[transition-state theory on RPBE//r²SCAN+rVV10] hydroxylated monoclinic HfO2(-111), with 2.3 terminal OH and 2.3 bridging OH per nm², reaction O-H* + AlMe2Cl → O-AlMeCl* + CH4 (first ligand exchange), 1.31 nm² cell (remark: r2SCAN+rVV10 missed its lab check on barriers): lg(k/s⁻¹) for passage over the barrier from the adsorbed state at 100 °C = 6.0, lg(k/s⁻¹) for passage over the barrier from the adsorbed state at 200 °C = 7.5, lg(k/s⁻¹) for passage over the barrier from the adsorbed state at 300 °C = 8.5, lg(k/s⁻¹) for passage over the barrier from the adsorbed state at 400 °C = 9.2
[transition-state theory on r²SCAN+rVV10] bare Rh(111), reaction AlCl3 → AlCl2* + Cl* (dissociative adsorption), 0.99 nm² cell (remark: this method missed its lab check on barriers; r2SCAN+rVV10's magnetism here may be an artefact): common logarithm of the rate constant in s⁻¹ for the adsorbed reactant to cross the barrier at 100 °C = 11.3, common logarithm of the rate constant in s⁻¹ for the adsorbed reactant to cross the barrier at 200 °C = 11.6, common logarithm of the rate constant in s⁻¹ for the adsorbed reactant to cross the barrier at 300 °C = 11.7, common logarithm of the rate constant in s⁻¹ for the adsorbed reactant to cross the barrier at 400 °C = 11.8